Simulation summary

alpha-quartz SiO₂, C–Ge complex (C_Si–Ge_Si), charge 0, atom: O with 1 C at 1.41 Å and 1 Ge at 1.77 Å, 1.4 Å from the defect by r2SCAN ΔSCF (remark: such values missed their lab check) -> O 1s XPS chemical shift relative to the defect-free host 0.23 eV, initial-state term of ΔEB(O 1s) (defective minus perfect crystal) 0.76 eV, ΔEB(O 1s) due to final-state effects (vs. the pristine host) -0.53 eV
InGaZnO₄ quenched into the amorphous state at 3 K ps⁻¹, O atom (bonded to 2 In and 2 Ga at 1.92 to 2.25 Å), pristine, quenched model 1 by LAK on r2SCAN geometries (remark: such values missed their lab check; a learned potential made the glass) -> C_Q (e²qQ/h) of ¹⁷O -1.53 MHz
a free-standing (100) film of 8 cation layers cut from tetragonal (P42/nmc) HfO2, indexed on a 3.6 × 3.6 × 5.2 Å cell, with 1 × (O replaced by NH) on each face per 37 Å² cell by r2SCAN on r2SCAN+rVV10 geometries (remark: not checked against measurements; the film left that phase as it relaxed, and what it became depends on the search; rough, as the bare film leaves this phase) -> E(products) − E(reactants) per O replaced by NH when the bare slab reacts with NH₃ and liberates H₂O 1.222 eV